DFT results

Formula & Space group & Functional & Result \\
\hline
Li2V6O15 & C2/m & r2SCAN+U & mean atoms-in-molecules (AIM) basin volume for Li 3.9 Å^3; mean atoms-in-molecules (AIM) basin volume for V 6.7 Å^3; mean atoms-in-molecules (AIM) basin volume for O 14.1 Å^3 \\
ZrGaSi & Cmcm & r²SCAN & ratio of absorption cross-section to particle volume for a small sphere suspended in water at wavelengths of 400 to 700 nm 9.1 μm²/μm³; ratio of absorption cross-section to particle volume for a small sphere suspended in water at wavelengths of 700 to 1350 nm 6.6 μm²/μm³ \\
PaRb₆O₆ & R-3 & r²SCAN & mean atoms-in-molecules (AIM) basin volume for Rb 26.7 Å^3; mean atoms-in-molecules (AIM) basin volume for Pa 15.9 Å^3; mean atoms-in-molecules (AIM) basin volume for O 17.7 Å^3 \\
C₈H₅FO₄ & P2₁/m & r2SCAN + spin-orbit coupling & valence-band spin splitting 0.00 meV; coefficient α of the SOC-induced valence-band spin splitting 0.00 eV Å; conduction-band spin splitting Δc 0.00 meV; spin-splitting parameter α of the conduction band 0.00 eV Å \\
VNb₃C₂As₂ & P3m1 & r²SCAN & 450 nm reflectance 45 %; 550 nm reflectance 53 %; 633 nm reflectance 56 %; 650 nm reflectance 56 % \\
YLaC₃ & I2₁3 & r²SCAN & ρ_calc 5.62 g/cc \\
GaLaSr₂O₅ & Fmmm & r²SCAN & hole effective mass along a 0.42 mₑ; b-axis hole mass mh,b 4.0 mₑ; hole eff. mass (c direction) 9.4 mₑ \\
Mn₄Pm₃CaO₁₂ & Pm & r2SCAN+U & volume 11.4 Å3/atom \\